According to HSE06-D3(BJ)//r2SCAN+rVV10 with a CCSD(T) cluster correction, the etch step (*O)2(*S)SiF + HCl(g) → (*O)2SiClF + *SH (HCl breaking the Si-S back bond; S in place of one of the site's O neighbours) on low-cristobalite SiO$_2$(101) carrying 4.9 single silanol (≡Si–OH) sites per nm² (simulation cell of 1.63 nm²) (remark: r2SCAN+rVV10 missed its lab check on barriers) has a ΔE‡ relative to the adsorbed reactants of 1.50 eV, a barrier height relative to the separated reactants of 1.21 eV, a backward barrier of 0.54 eV and an overall reaction barrier, taken as the greatest climb from any state to one after it of 1.50 eV. According to optB88-vdW//r2SCAN+rVV10, the reaction Si-H* + Hf(MeCp)2Me2 → Si-Hf(MeCp)2Me* + CH4 (Hf(MeCp)2Me2 = dimethylbis(methylcyclopentadienyl)hafnium) on H-capped silicon (100)-(2×1) surface, one H on each atom of the dimers (A = 1.18 nm² per cell) (remark: r2SCAN+rVV10 missed its lab check on barriers; crowded by its periodic images) has a transition-state energy relative to the adsorbed state of 1.05 eV.